Simulation summary

## gaseous CrO2(N(CH3)2)Cl
ωB97X-D3(BJ) results
dipole moment: 5.38 D